antipolar orthorhombic (Pbca) ZrO2 with Er on 6.25% of the cation sites and compensating vacancies on 1.56% of the O sites (clamped to the polar phase's (111) plane at -2% biaxial strain, in its own lowest orientation, one quasi-random Zr30Er2O63 cell) was studied in HSE06 on r2SCAN+rVV10 geometries (remark: not checked against measurements; 4f levels left out), where its highest occupied electronic level measured from that of the polar Pca2_1 film, with energies lined up at the anions equals -0.09 eV and its conduction-band-minimum shift from the polar Pca21 film's value, anion-aligned equals -0.10 eV. Within r²SCAN, B_i in amorphous Ni50Ta50 (initial guess: largest voids, structure relaxed, mean across sites) (remark: a learned potential made the glass) is found to have a net Bader charge on B at the saddle point of the lowest-barrier jump of -0.84 e, a Bader volume of B at the transition state of the easiest hop of 9.5 Å^3, a magnetic moment of B at the easiest hop's saddle of 0 Bohr magnetons and a B nearest-neighbor distance in the transition state of the easiest hop of 1.92 angstrom. Within HSEsol, an As–Ga defect pair (As_Si–Ga_Si) in quartz (silicon(IV) oxide) (#154) (lowest-energy structure taken separately for each charge) (remark: the supercell may bias an open shell's anisotropy; not checked against measurements) is found to have a strain derivative of the defect formation energy, dE_f/dε, for biaxial tension in the (001) plane, q = +1, EF at the VBM of 15 meV/%, a rate of change of the formation energy with uniaxial-stress tensile strain along [100], q = +1, Fermi energy at the valence band edge, lowest value over orientations of -2 meV/% and a maximum strain derivative of the defect formation energy over orientations, uniaxial tension along [100], charge state +1, Fermi level at the VBM of 23 meV/%. Within binary-encounter-Bethe (BEB) theory on G0W0 levels//ωB97X-D3(BJ), gaseous Mg(NH2)(NEt2) (name: amido(diethylamido)magnesium) (remark: this method missed its lab check) is found to have a peak total electron-impact ionisation cross-section of 20.7 Å². Within BEEF-vdW on rev-vdW-DF2 geometries, an ordered monolayer of the sulfonic acid C6H6O3S (R-SO3H → RSO3* + ½ H2, R = phenyl) on bare Co(0001) (3.81 molecules per nm², 2 per cell) (remark: not checked against measurements) is found to have a grafting energy per molecule from the vapour onto the ungrafted surface (favourable when negative) of -1.18 eV and a surface work function prior to functionalisation of 5.14 eV. an intermediate of the gas-phase ligand exchange PtH(CH3)(cod) + SiH4 → PtH2(cod) + SiH3CH3 (singlet, whose only reacting bonds are the old Pt-C and the new Pt-H; cod: 1,5-cyclooctadiene) was studied in ωB97M-V//ωB97X-D3(BJ) (remark: not checked against measurements), where its 298 K enthalpy referenced to the isolated reactants equals -19.6 kJ mol⁻¹. Within ωB97M-V//ωB97X-D3(BJ), the gas-phase ion-pair formation e⁻ + BCl(NMe2)2 → BCl(NMe2)⁻ + NMe2⁺ (rearranged) + e⁻ (remark: not checked against measurements) is found to have a minimum energy thermochemically required for the reaction at 0 K of 9.94 eV. Within rev-vdW-DF2//r2SCAN+rVV10, the reaction Co(OCH3)* + Cl* → CoCl(OCH3)(g) at the added Co atom (originally bonded to 4 Cl) on CoCl2(10-14) with an extra CoCl2 formula unit (A = 1.49 nm² per surface cell) (remark: not checked against measurements; its electronic state is in doubt) is found to have an E_des(etch product) of 1.55 eV. Si on Al's site next to Si on Al's site in alpha-Al2O3 (R-3c) (charge +1, spin 1/2, about C1 symmetry, nucleus: O with 1 Si at 1.70 Å and 2 Al at 1.85 to 1.96 Å, 2.45 Å from the atom with the most spin) was studied in DD-PBE0 on HSE06 geometries (remark: this charge is never the stable one; the sign means little, as η is near 1), where its CQ(¹⁷O) equals 4.21 MHz. one Si atom on free-standing bicrystalline graphene with a 21.8° misorientation (pentagon-heptagon tilt boundary) was studied in HSE06-D3(BJ) on r2SCAN+rVV10 geometries (remark: r2SCAN+rVV10 missed the one such barrier measured; bonds of the sheet break open; a lower site may be missing; the atom probably desorbs more easily than it passes; partly strain, at r2SCAN+rVV10's lattice constant), where its permeation barrier across the sheet relative to the landing site equals 4.31 eV. F⁻-induced cleavage of the Si-C bond of SiF3-C6H5 in water (cluster model of an as-deposited or plasma-treated low-k film) (associative pathway, 3 additional explicit waters, etchant concentration 1 mol/L) was studied in ωB97M-V/SMD//B3LYP-D4 (remark: this method missed its lab check; no saddle was found, so a constrained structure stands in for it), where its Gibbs energy of activation Δ‡G for TS1 measured from the isolated reactants (formation of the Si-F bond, 25 °C) equals 31.2 kJ mol⁻¹. Within HSE06, C on O's site next to interstitial Li in β-Ga2O3 (C2/m) (charge 0, spin 1/2, on the O site with 4 Ga at a mean 2.01 Å, about C1 symmetry, nucleus: Ga with 3 O at 1.82 to 1.94 Å, 1 C at 1.92 Å and 1 Li at 2.33 Å, 1.92 Å from the atom with the most spin) (remark: this charge is never the stable one; the isotropic part lacks core polarization) is found to have a gallium-69 contact hyperfine constant of -140 MHz and a ⁶⁹Ga anisotropic hyperfine parameter b (A∥ = a + 2b) of 4.20 MHz. a lone Nb adatom at a step of Cu(100) whose edge runs along a close-packed row was studied in RPBE (remark: the adatom is metastable, as it's lower once it enters or rearranges the surface; functionals disagree on its spin), where its energy at the lower step edge relative to the terrace equals -0.654 eV. Within harmonic transition-state theory on rev-vdW-DF2, the bond-breaking step O3* → O2* + oxygen adatom on rhodium (211) with a preadsorbed CH2CHCH2 density of 2.8 nm⁻² (lateral cell area: 1.07 nm²) (remark: this method missed its lab check on clean surfaces' barriers; the layer rearranges into a higher form than its reference, and a lower one may exist; no saddle, as the path falls straight to the products) is found to have a log₁₀(k_−1/s⁻¹), reverse step, per site with θ = 1 for each reacting adsorbate, T = 300 °C of -8.5 and a log10(sr) at 300 °C, with sr the reactive sticking coefficient without blocking by the layer of 0.0. the post-reaction complex of the gas-phase protolysis MoHCl3 + H2 → MoH2Cl2 + HCl (spin multiplicity 3) was studied in ωB97X-D3(BJ), where its r_H–Cl (bond formed during the reaction) equals 1.29 angstrom and its Mayer bond index of the H-Cl bond that the reaction creates equals 0.93. Within HSE06, an interstitial C atom (C_i) in t-zirconium(IV) oxide (remark: a lower state may be missing; the host's gap may be too narrow; this method missed its lab check) is found to have an ε(−2/+4) − Ev of 3.69 eV and an Ec − ε(−2/+4) of 2.02 eV.